DFT results

Hg2TaOF5 (P1) was studied in r2SCAN+D4, where its net spin moment equals 0.00 μ_B/atom.
Within PET-MAD, harmonic (on a structure that the potential relaxed and DFT didn't), AuLi2N3 (R-3m) is found to have a minimum optical mode frequency at Γ from a machine-learning force field (MLFF, imaginary modes negative) of 19 1/cm, a MLIP highest zone-center phonon frequency without the non-analytical correction of 1986 1/cm, a minimum phonon frequency over cell-doubling q-points with a machine-learned interatomic potential (negative values denote imaginary frequencies) of 11 1/cm, a frequency of the most unstable phonon mode with a machine-learned interatomic potential (negative, or 0 if all modes are stable) of 0 1/cm, a highest phonon frequency from a machine-learned interatomic potential of 1986 1/cm and a ⟨ω_ph⟩ (ML potential) of 401 1/cm.
Within r²SCAN, Li2CaP2 (I4/mmm) is found to have a theoretical density of 2.25 g cm⁻³, an energy relative to competing phases of 18 meV atom⁻¹, a cohesive energy of the solid of 3.36 eV atom⁻¹ and a density of states at the Fermi level of 0.03 per eV per atom.
YNa3F6 (Pna21) was studied in r2SCAN, at 0 K, by one route, where its spontaneous polarization P_s equals 39.9 μC cm⁻².
Within r²SCAN, LaSbO3 (P21/c) is found to have a net spin moment of 0.00 μ_B/atom.
SbF3 (C2/m) was studied in r2SCAN+rVV10, where its net spin moment equals 0.00 μ_B/atom.
Within r²SCAN, AlBeF5 (Cmc21) is found to have an optical permittivity ε_opt of 1.77.
Mg3Ni2CuH3 (P-3m1) was studied in r²SCAN, where its shear modulus equals 44 GPa and its elastic modulus (E) equals 113 GPa.
GaTi2 (I4/mcm) was studied in r²SCAN, where its largest local moment equals 0.44 μB, its magnetization equals 0.00 T, its Fermi-level spin polarization magnitude equals 0.0 % and its E(lowest non-FM order) − E(FM) equals -10 meV per magnetic atom.
Cu3PS4 (Pmn21) was studied in a calculation of effective masses (r2SCAN on HSE06's structure, without spin-orbit coupling), where its smallest principal effective mass of holes equals 0.78 m0, its highest hole effective mass in any crystal direction equals 1.54 m0, its separation ΔE between the top valence band and the next lower band at the hole band edge equals 0.42 eV, its closest approach in energy of the next band to the lowest conduction band in the vicinity of the CBM equals 0.00 eV, its minimum splitting between the top two valence bands near the VBM equals 0.00 eV and its r2SCAN mean effective mass m* of the heavier carrier type equals 1.10 m0.
Within r2SCAN+rVV10, KB2F7 (P1) is found to have a theoretical density of 2.49 g cm⁻³, an energy relative to competing phases of 10 meV atom⁻¹ and a cohesive energy of the solid of 5.14 eV atom⁻¹.
NiYSi (P-6m2) was studied in r²SCAN, where its net spin moment equals 0.00 μ_B/atom.
Within HSE06, YLi3F6 (Pmn21) is found to have a computed E_g (direct) of 9.19 eV.
Within r2SCAN+rVV10, KPH2S4 (P21) is found to have a theoretical density of 1.85 g cm⁻³ and a cohesive energy of the solid of 3.21 eV atom⁻¹.
Within Slack's formula on r2SCAN+rVV10's elastic constants, sphalerite-type CdSe is found to have a Slack-model lattice thermal conductivity κ_L at 300 K of 1.7 W m-1 K-1. In experiments on CdSe (wurtzite, P63mc), the thermal conductivity is 6.2 W/(m K) (single crystal).
Within linear response in PBEsol, AuLaSi (I41md) is found to have a λ_ep of 0.70.
AuLi2I3 (P-42m) was studied in r2SCAN+rVV10, where its theoretical density equals 5.03 g cm⁻³, its energy relative to competing phases equals 28 meV atom⁻¹ and its cohesive energy of the solid equals 2.80 eV atom⁻¹.
Within a learned potential, quasi-harmonic to first order, on a structure that the potential relaxed and DFT didn't, LiDy2Rh2Bi2 (P-4m2) is found to have a coefficient of linear thermal expansion parallel to c at 300 K (machine learning force field) of 13.9 ppm/°C.
Within HSE06, MoMnN2 (R3m) is found to have a computed band gap of 1.35 eV.
CuLuS2 (Pnma) was studied in r²SCAN, where its ε_elec from r2SCAN equals 7.27.
BiSrRb (P63/mmc) was studied in r2SCAN+rVV10, where its cell volume per atom equals 38.1 Å3/atom.
NaRb3CsH5 (R3m) was studied in r2SCAN+rVV10, where its theoretical density equals 2.84 g cm⁻³, its energy relative to competing phases equals 45 meV atom⁻¹ and its cohesive energy of the solid equals 1.85 eV atom⁻¹.
AcHO (R-3m) was studied in r2SCAN+D4, where its net spin moment equals 0.00 μ_B/atom.
Within r²SCAN, NaK3F4 (Fmm2) is found to have a static dielectric constant κ of 7.2.